DFT results

Se-for-S substitution in suspended single-layer GeS with puckered (phosphorene-like) structure by r2SCAN+rVV10 + SOC (remark: an unsure charge correction; such values missed their lab check) => E(+2/+1) - E_VBM -0.83 eV, E_CBM - E(+2/+1) 2.78 eV, (+2/+1) transition level referenced to vacuum -6.16 eV, E(0/−2) - E_VBM 2.50 eV, E_CBM - E(0/−2) -0.54 eV, (0/-2) transition level referenced to vacuum -2.84 eV
a-Al3O3N, one N2 molecule by rev-vdW-DF2 on r2SCAN+rVV10 geometries (remark: not checked against measurements; a learned potential made the glass; for the intact gas, which may also react with the glass; in some cells the gas is partly an ion, which semilocal DFT favours, or one of the path's saddles is unconfirmed, so the barrier may be too low, or a lower path may be missing) => 5-cell median of the bottleneck energy on the easiest permeation path through the glass, relative to the permeant in vacuum 4.94 eV, median of ETS − E_min for diffusion over 5 cells (TS: highest point of the easiest path through the glass, min: lowest-energy site) 3.09 eV
clean hexagonal La2O3(0001), ordered monolayer of the sulfonic acid C18H38O3S (R-SO3H → RSO3* + H*, R = octadecyl, H* on a surface anion), coverage 3.74 molecules nm⁻², 2 per surface cell by r2SCAN+rVV10 on rev-vdW-DF2 geometries (remark: not checked against measurements; includes a rearrangement of the surface) => reaction energy per molecule relative to the uncoated surface and gas-phase molecules (negative = favorable) -4.30 eV
the gas-phase protolysis W(CH3O)Cl5 + CH3OH → W(CH3O)2Cl4 + HCl by r2SCAN-D4//ωB97X-D3(BJ) (remark: the same calculation in ωB97M-V missed its lab check on transition metals' reaction enthalpies) => ΔrH(298 K) -60.4 kJ/mol
the reaction Al(CH3CH(CH2)CH3)3I* → Al(CH3CH(CH2)CH3)2I* + CH3CH(CH2)CH3* on Al/Cu-terminated η2-CuAl(001) (axes b < c < a) by harmonic transition-state theory on RPBE//rev-vdW-DF2 (remark: no saddle was found on the path) => log10 of the forward rate coefficient in s⁻¹ at 200 °C 11.1, log10 of the forward rate coefficient in s⁻¹ at 300 °C 11.7, log10 of the forward rate coefficient in s⁻¹ at 400 °C 12.1, log10 kb (s⁻¹ per site, unit coverages) at 300 °C 6.4
amorphous Ga-Zn mixed oxide with a molar Ga-to-Zn ratio of 1:1, O atom (bonded to 2 Ga and 1 Zn at 1.82 to 1.99 Å), quenched structure 8, no defects by HSE06 on r2SCAN geometries (remark: such values missed their lab check; a learned potential made the glass; the sign means little, as η is near 1) => electric quadrupole coupling constant C_Q of the O-17 nucleus 3.80 MHz
rhombohedral AlLaO3 in R-3c, Re_Al by r2SCAN with HSE06 band edges (remark: such peaks were too low in GaN) => free-to-bound emission peak (radiative electron capture, initial q = +2) 2.10 eV
SiO2(101) surface (α-cristobalite) bearing 4.9 OH/nm² as single silanols, reaction O-Sb(OEt)2* + H → O-Sb(OEt)(OCHMe)* + H2 (hydrogen abstraction by a radical; following O-H* + Sb(OEt)3 → O-Sb(OEt)2* + EtOH; the grafted Sb is bonded to one O of the surface), 1.63 nm² surface cell by HSE06-D3(BJ)//r2SCAN+rVV10 (remark: not checked against measurements) => transition-state energy relative to the adsorbed state 0.07 eV, relative energy of the transition state (zero = separated reactants) 0.11 eV, reverse activation energy from the adsorbed products 0.49 eV, Ea,overall incl. desorption (largest energy increase from any state to a later one) 0.11 eV